1. ZnCu4 (space group I4/m): r2SCAN meta-GGA average volume per atom 11.8 Å³ per atom
2. Ca10Se3F16 (space group Pmm2): an optimally tuned hybrid (PBE-based) optimally tuned short-range exact-exchange fraction 32.7 %, position variance ⟨r²⟩ − ⟨r⟩² of the tuning Wannier function 2.65 Å²
3. TiZr2S3Cl3 (space group P21/m): r2SCAN+rVV10 K0 29 GPa
4. K2S2O6 (space group P321): HSE06 hybrid DFT calculated band gap Eg 7.02 eV